r²SCAN predicts that substitutional Hf on the Co site in Co2B (space group I4/mcm) (1-in-16 replacement) has a DOS within ~0.4 eV of EF of 0.631 states/eV per atom, a spin polarization ratio near the Fermi energy of -51.16 %, a total spin magnetic moment of the cell of 17.02 μB and a largest atomic spin magnetic moment of 1.632 μB.